gaseous IrI(CO)3 (name: tricarbonyliodoiridium) was studied in ωB97M-V//ωB97X-D3(BJ), where its cation energy change on optimisation from the neutral molecule's geometry equals -0.19 eV and its energy change on structural relaxation of the anion after vertical electron attachment equals -0.23 eV.